With r²SCAN+rVV10, we obtain for a surface O atom (bonded to Si, and to Sb of the adsorbate; 0.4 Å below the adsorbate-free surface's top heavy atom) beside the adsorbed product of the step O-SbCl2* + Sb(SiMe3)3 → O-SbCl(Sb(SiMe3)2)* + SiMe3Cl (earlier: SbCl3 binds at O-H and loses Cl as HCl) on hydroxylated α-cristobalite SiO₂(101) (single silanols, 4.9 OH/nm²) (coverage 0.61 per nm²) (remark: the product may have lower forms) an internuclear distance of the oxygen-silicon bond of 1.60 Å and a substrate–adsorbate bond distance d(O–Sb) of 1.96 Å.